{"formula": "CuAu-I-type PtMn", "case": "W_Mn defect, 1 in 16", "xc": "DFT-PBEsol", "remark": "not the ground state", "density of states within about 0.4 eV of the Fermi level [states/eV per atom]": 0.783, "spin polarisation near the Fermi level [%]": 10.37, "net spin moment of the cell [μB]": 59.08, "largest spin moment on one atom [μB]": 3.706}